Computed values

compound, system, method, remark, segregation energy relative to a substitutional site in bulk MoSi2 (negative = favorable segregation) [eV]
B-for-Si substitution at the (114)[1-10] symmetric tilt grain boundary in MoSi2 with the C11b structure, "Si-site substitution, d = 0.3 Å from the GB plane, GB area per solute 0.81 nm²", r2SCAN meta-GGA, not checked against measurements, -1.54